| Formula | Symmetry | System | Theory | Remark | Result |
|---|---|---|---|---|---|
| (001) Zn2Fe surface | I4_1/amd | 5.4 Å thick layer | DFT (r2SCAN) | doubtful: the run may have ended in a false, metastable or unconverged electronic or spin state | E_vac − EF 4.51 eV |
| Cu4C4N4Se3S | Cm | - | DFT (r2SCAN) | doubtful | average electron effective mass 1.02 mₑ |
| CsVCl6 | F-43m | Ge substituting for V, 1 in 4 | DFT (r2SCAN) | - | total magnetization of the cell 1 Bohr magnetons; largest local magnetic moment (spin contribution) 0.115 Bohr magnetons |
| SnPb5SSe5 | P1 | Bi replacing Pb (BiPb) (site 4 of 5), 1 out of 15 | AM05 | doubtful: it includes the strain energy of another functional's geometry | ΔE_sub 0.66 eV |
| Ba3Sr3Mg2 | Immm | (100) surface, 8.9 Å film | DFT (r2SCAN) | - | mean distance to the closest neighbouring atom 3.797 angstrom; film thickness measured between the outermost atomic centers 6.504 angstrom; shortest nearest-neighbor distance 3.559 angstrom |
| ZnCuLa4 | P4/mmm | - | DFT (PBEsol) | - | formation energy -0.11 eV per atom |
| AlB2-type TaB2 | P6/mmm | Au substituting for Ta, 1 in 24 | DFT (PBEsol) | - | density of states within about 0.4 eV of the Fermi energy 0.301 states/eV per atom |
| Fr2Se3 | Cc | neutral Fr monovacancy (VFr) (7-fold site), supercell size: 30 atoms | DFT (PBEsol) | doubtful | total magnetization of the cell 0.499 Bohr magnetons; largest local magnetic moment (spin contribution) 0.085 Bohr magnetons |
| ordered CaPt2Ga1.5Al0.5 | P-4m2 | neutral Pt monovacancy (VPt) (site 2 of 3), 30-atom supercell, referenced to the pure elements | DFT (PBEsol) | - | defect formation enthalpy ΔHf 2.06 eV |
| Ga2Ag7Mg3 | I4/mmm | neutral Mg monovacancy (VMg) (14-fold site), supercell size: 24 atoms | DFT (PBEsol) | - | density of states within about 0.4 eV of the Fermi energy 0.289 states/eV per atom |
| Ti2RhSi2 | P4/mbm | - | DFT (PBEsol) | - | mean atomic volume 14.3 Å3/atom |
| BiSn4In4Sb3 | P-43m | - | DFT (PBEsol) | - | formation energy 0.12 eV per atom |
| (0001) Al4Co3 surface | R-3m | 19.2 Å thick layer | DFT (LDA) | - | E_vac − EF 4.48 eV |
| L12 InPt3 | Pm-3m | Au replacing In (AuIn), 1 out of 8 | DFT (r2SCAN) | - | a-axis lattice constant 4.011 angstrom; doped-site bond distance d_avg, averaged over the 12 nearest neighbours 2.840 angstrom; relative change in volume per atom -0.255 % |
| W5MoAlNi | Pmm2 | - | HSE03+SOC | - | density of states within about 0.4 eV of the Fermi energy 0.523 states/eV per atom |
| zinc orthotitanate (Zn2TiO4) | P4_322 | Ga replacing Ti (GaTi), 1 out of 4 | DFT (LDA) | doubtful: it includes the strain energy of another functional's geometry | ΔE_sub 5.12 eV |
| ZnCo2Sc2 | Immm | - | PET-OMat-S (machine-learned potential) | - | lowest zone-center optical phonon frequency (negative if imaginary) 130.9 cm-1 |
| AlAgSe2O8 | C2/m | Ta replacing Se (TaSe), 1 out of 8 | DFT (r2SCAN) | - | a-axis lattice constant 8.167 angstrom; unit-cell parameter b 5.391 angstrom; lattice parameter c 7.118 angstrom; doped-site bond distance d_avg, averaged over the 4 nearest neighbours 1.842 angstrom; relative change in volume per atom 0.671 % |
| Au2Sr4N | I4/mmm | neutral Au-on-Sr antisite (AuSr) (14-fold site), 35-atom supercell, referenced to the pure elements | rev-vdW-DF2 | doubtful: it includes the strain energy of another functional's geometry | defect formation enthalpy ΔHf 0.75 eV |
| Ag2SrGeSi | I4mm | - | BEEF-vdW | - | density of states within about 0.4 eV of the Fermi energy 0.318 states/eV per atom |
| In3Se4 | R-3m | Hf replacing In (HfIn) (6-fold site), 1 out of 12 | rVV10 | - | ΔE_sub -1.02 eV |
| GaYLa2N | P4/mmm | - | r2SCAN+SOC | - | density of states within about 0.4 eV of the Fermi energy 0.469 states/eV per atom |
| KH3Cu2S2O10 | C2/m | - | HISS | doubtful | calculated max. energy gap near EF 5.050 eV |
| Mg3Hf3Zr | P63/m | neutral Zr-on-Mg antisite, 28-atom cell, from the pure elements | PET-OMAD-S (machine-learned potential) | - | defect formation enthalpy ΔHf -0.01 eV |
| GeSbTe | Pnna | nanosheet, 1 ML | rVV10 | - | cleavage energy Ecl 0.41 J/m2 |
| SnPd14Ti | P4/mmm | neutral Pd monovacancy (VPd) (site 4 of 5), 32-atom supercell, referenced to the pure elements | hybrid DFT (HSE06) | doubtful: it includes the strain energy of another functional's geometry | defect formation enthalpy ΔHf 1.05 eV |
| Hf4MgN5 | I4/m | neutral H interstitial (H_i), 30-atom supercell, referenced to the pure elements | SG4 | doubtful: it includes the strain energy of another functional's geometry | defect formation enthalpy ΔHf 1.47 eV |
| (010) WSi3C4 surface | Cm | 4.6 Å thick layer | DFT (r2SCAN) | - | electron affinity 4.73 eV |
| PdGa3Sn | P21/m | (010) surface, 5.8 Å film | hybrid DFT (HSE06) | doubtful: it includes the strain energy of another functional's geometry | surface energy σ 0.71 J/m2 |
| (10-10) Al3CuIr2Hf3 surface | P-62m | 18.6 Å thick layer | v2-sregTM | - | density of states within about 0.2 eV of the Fermi energy 0.512 states/eV per atom |
| (101) scheelite lithium lutetium fluoride surface | - | 9.2 Å thick layer | DFT (r2SCAN) | doubtful: the cell's symmetry or starting geometry may have kept it from a lower structure | surface energy σ 1.16 J/m2 |
| (100) Fe2ErB2 surface | I4/mmm | 3.6 Å thick layer | DFT (PBEsol) | doubtful | density of states within about 0.2 eV of the Fermi energy 1.930 states/eV per atom |